Simulation summary

formula & space group & system & method & remark & result \\
\hline
BaGeSi & P2_1/m & - & r²SCAN & - & bulk elastic modulus 33 GPa \\
Cs3BiSe3 & P213 & - & r²SCAN & - & optical dielectric constant calculated with r2SCAN 4.05 \\
BaSrAu3 & Cmcm & - & the Boltzmann equation for a metal (r²SCAN, scaled by Ziman's formula, with PBEsol's spin-orbit correction) & - & resistivity due to phonon scattering at 77 K, calculated with Ziman's formula 7.71 μΩ-cm \\
Re5Al3 & P4/nmm & - & r²SCAN & - & bulk elastic modulus 264 GPa \\
CaScZnGaAs2O2 & R3m & - & r²SCAN & - & ΔH_f -1.77 eV per atom \\
TiNbMoSb2Te5 & Cm & - & r²SCAN+rVV10 & - & calculated smallest direct band-gap energy E_g,dir 0.81 eV \\
Ba2Te7O16 & C2 & - & PBE0 & - & total magnetic moment per atom 0.00 μ_B/atom \\
wurtzite magnesium sulfide & P6_3mc & bands: hse06, direction: fastest, kelvin: 600, field: 100, length: 50, height: 1.75 & ensemble Monte Carlo (on r²SCAN's valleys corrected by HSE06, with an input set by hand) & with an input chosen by hand & peak electron drift velocity at 600 K 1.37 10⁷ cm/s; field required for 90% of maximum electron velocity at 600 K 180 kV/cm; field strength at which the electron velocity peaks at 600 K 240 kV/cm; relative decrease in electron velocity between the peak-velocity field and twice that field at 600 K 32 %; electron v_d at 100 kV/cm, 600 K 0.73 10⁷ cm/s; average energy per electron at 600 K in an electric field of 100 kV/cm 0.106 eV \\
BeSi6C6 & P-3m1 & - & HSE06 & - & cell volume per atom 10.8 A^3/atom \\
Li2ScZrSb8O15N & C2 & - & r²SCAN+rVV10 & - & decomposition energy (negative if stable) 37 meV per atom \\
BaLa3LuSi3O13 & P2_1 & - & r²SCAN & - & bulk elastic modulus 126 GPa \\
Pr6OsTe2 & P-62m & - & r²SCAN+rVV10 & - & ρ_calc 8.04 g/cc; decomposition energy (negative if stable) -4 meV per atom; electronic DOS g(E_F) 0.83 per eV per atom \\
SrCdSeS (11-26) surface & R3m & - & r²SCAN+rVV10 & - & surface formation energy 0.71 J/m2 \\
tin monophosphide (1 1 0) surface & I4mm & - & r²SCAN & - & vacuum work function 4.29 eV \\
Cu2Au2TiS4 & P4_2/mcm & - & TASK & - & calculated smallest vertical gap minus fundamental gap at the TASK level 0.09 eV \\
HfNbONS2 & P2_1 & - & r²SCAN & - & bulk elastic modulus 161 GPa \\
titanium dibromide & P6_3/mmc & - & optB86b-vdW & - & calculated smallest direct band-gap energy E_g,dir 0.99 eV \\
LiSiS & R-3m & - & r²SCAN+D4 & - & G 33 GPa; elastic modulus (E) 83 GPa \\
Be3PdTe4 & P-4m2 & temperature: 300 & r²SCAN+rVV10 & - & LTC in the direction of easiest heat flow at 300 K from the phonon Boltzmann equation at the r2SCAN level 26.70 W/mK; average LTC at 300 K excluding isotope scattering, from r2SCAN Boltzmann transport calculations 23.23 W/mK; four-phonon scattering fraction for heat-carrying modes at 300 K from the Boltzmann transport equation with r2SCAN 7.7 %; κ-weighted median phonon MFP (r2SCAN, BTE, 300 K) 77.9 nm; aa component of the lattice thermal conductivity tensor at 300 K (BTE with r2SCAN force constants) 26.70 W/mK; b-axis lattice thermal conductivity at 300 K from the Boltzmann transport equation with r2SCAN 26.70 W/mK \\
BiSb2As & P4mm & - & r²SCAN+rVV10 & - & cell volume per atom 29.0 A^3/atom \\
YMg4Zr3 & Im-3m & - & r²SCAN & - & bulk elastic modulus 64 GPa \\
LaGe5 & Immm & - & PBEsol & - & G 42 GPa; elastic modulus (E) 107 GPa \\
BiSbAs2 & R3m & - & r²SCAN+rVV10 & - & total magnetic moment per atom 0.00 μ_B/atom \\
KAgV2Te2O12 & P-3 & - & r²SCAN+U & - & G 26 GPa; elastic modulus (E) 70 GPa \\